{"formula": "the gas-phase reaction W(NEtMe)5 → WH(NEtMe)4 + MeN=CHMe", "xc": "r2SCAN-D4//PBE0-D3(BJ)", "remark": "not checked against measurements; the saddle lies below the separated products", "enthalpy of activation at 298 K (one step) [kJ/mol]": 103.1}
{"formula": "bare Cu(111)", "case": "reaction [C4H9S]* + Ru(dmbd)(CO)3 → [C4H9S]Ru(dmbd)(CO)2* + CO (Ru(dmbd)(CO)3 = tricarbonyl(2,3-dimethylbutadiene)ruthenium) at a full inhibitor layer of butanethiol (bound by BuSH → C4H9S* + ½ H2; 6.1 per nm²), less one molecule per cell,, 1.48 nm² cell, gas at 10 Pa", "xc": "transition-state theory on r2SCAN+rVV10", "remark": "not checked against measurements; a higher saddle may lie on the way; a spectator ligand has slipped on or left its metal; with estimated vibrations", "log10(net TOF / s⁻¹) at 150 °C, without competing reactions": -35.1, "log10(net TOF / s⁻¹) at 250 °C, without competing reactions": -29.1, "log10(net TOF / s⁻¹) at 350 °C, without competing reactions": -24.9}
{"formula": "transition state of the gas-phase reaction CoCp(CO) + Si(CH3)(OSiH3)3 → Co(Si(OSiH3)3)(CH3)Cp(CO)", "case": "singlet path; second reactant: a molecular model of a methyl; surface modeled: a low-k organosilicate", "xc": "ωB97X-D3(BJ)", "remark": "another of the model's groups binds in the highest saddle, which may lie too low", "magnitude of the imaginary wavenumber [cm-1]": 163, "Co···H separation in the additional bonding contact between the reactants [Å]": 1.86, "MBO(Co–H) for the additional bond between reactants 1 and 2": 0.15, "sum of Hirshfeld charges on the atoms of the first reactant [e]": 0.09}
{"formula": "Ru", "sg": "P6₃/mmc, #194", "case": "migration of a substitutional Si impurity atom into a neighboring V_Ru, 2.7 Å hop along (1, 1, 0) in fractional coordinates", "xc": "LAK + a wind-force scattering model", "remark": "the same calculation in r2SCAN missed its lab check; its sign is often wrong in transition metals", "electromigration wind-force coefficient K, Z*_wind × ρ, with j parallel to the jump vector (negative = force in the direction of electron flow) [micro-ohm cm]": 100}
{"formula": "splitting of chemisorbed SiH₂Br into adsorbed SiH₂ and a bromine adatom on Si-terminated WSi₂(112) with the tetragonal structure", "xc": "r2SCAN+rVV10//rev-vdW-DF2", "remark": "not checked against measurements", "ΔE of reaction with adsorbates at infinite separation [eV]": -0.65}
{"formula": "amorphous multicomponent oxide with In, Ga and Zn cations in a mole ratio of 1:1:2", "case": "In atom (bonded to 6 O; 3.63 Å from the defect) at interstitial H (charge -1; as H on metal; nearest metals Zn at 1.7 Å, Zn at 1.9 Å, In at 2.2 Å, Zn at 2.7 Å and Ga at 3.5 Å)", "xc": "DFT-r2SCAN", "remark": "such values missed their lab check, which had only other elements; a learned potential made the glass; usually not the lowest form at this charge", "¹¹⁵In C_Q [MHz]": -286, "asymmetry parameter η of the electric field gradient tensor": 0.46}
{"formula": "grain-boundary Cl in bcc Mo, S3 (112)[11̄0] symmetric tilt boundary", "case": "0.73 nm² per solute atom", "xc": "DFT-r2SCAN", "remark": "not checked against measurements", "free-surface segregation energy, ΔE_seg^FS, relative to substitutional solute in bulk Mo, with the solute where cleavage leaves it (negative = segregation favored) [eV]": -5.50}
{"formula": "amorphous SiN:H containing 20 at.% hydrogen (modeled as Si₄₄N₆₂H₂₆)", "case": "one He atom, in a ring of 6 Si and 6 N atoms at the bottleneck of a single cell, with a closest contact of 1.67 Å (He–H), centered 1.3 Å from the nearest atom in the unperturbed amorphous structure", "xc": "r2SCAN+rVV10", "remark": "the glass is a bond-switching model", "jump length across the barrier [Å]": 3.6, "maximum displacement of any glass atom between the initial and final states of the hop [Å]": 0.2, "hopping barrier for that one jump from its shallower minimum, using coarser settings [eV]": 0.53, "Em of that single hop from its lower-energy site (coarser settings) [eV]": 1.13}
{"formula": "amorphous InGaZnO4 of low density (5.24 g/cm³)", "case": "O atom (neighbours Zn at 1.90 Å (which has 4 O), In at 2.06 Å (5 O), In at 2.11 Å (4 O); 2.69 Å from the defect) at an O vacancy holding one H (charge 0; as H on metal; the missing O was bonded to 1 In, 1 Ga and 1 Zn; nearest metals Ga at 1.7 Å, Zn at 1.9 Å, Zn at 2.9 Å, In at 3.1 Å and In at 3.6 Å)", "xc": "DFT-r2SCAN", "remark": "a learned potential made the glass; it may ionize in a larger cell", "atomic s spin population ρs in the PAW sphere [electrons]": 0.010, "l = 1 projected spin population in the atom's PAW augmentation sphere [electrons]": 0.045}
{"formula": "MgO", "sg": "Fm-3m", "case": "B on Mg's site next to interstitial H, charge +2, atom: Mg with 6 O at 1.99 to 2.18 Å and 1 B at 2.42 Å, 2.4 Å from the defect", "xc": "DFT-r2SCAN", "Mg Bader charge q (ground state) [e]": 1.66, "Δq_Bader(Mg) relative to the pristine bulk [e]": -0.01}
{"formula": "P occupying Si sites at the coincidence-lattice interface of B20-structured CoSi(001) against Ti-terminated TiN(111)", "case": "solute in place of Si, 1.1 Å away from the interface plane, areal density one solute per 1.15 nm², 6:15 cell matching, rotation angle 0°, TiN in-plane strains of 1.5% and -2.4%", "xc": "DFT-r2SCAN", "remark": "not checked against measurements; an idealized interface, with no sites tried inside the TiN; the host has moments that may be an artifact; the interface was relaxed in a higher electronic state", "ΔE_seg from a substitutional site in bulk CoSi (negative = attractive) [eV]": -0.64}
{"formula": "HCl adsorbed on an α-cristobalite SiO₂(101) slab carrying 4.9 Si-H per nm²", "case": "associative (non-dissociative) adsorption at 0.61 nm⁻²", "xc": "RPA+rSE@PBEsol//r2SCAN+rVV10", "remark": "not checked against measurements", "adsorption energy E_ads (negative = exothermic) [eV]": -0.24}